tetragonal ordered Zr0.2Ti0.8C in I4/m, NM calculation by DFT-r2SCAN → ΔE_f -0.93 eV atom⁻¹
monoclinic RbAlTi3O8 in Cm by DFT-r2SCAN → total magnetic moment per atom 0.00 Bohr magnetons per atom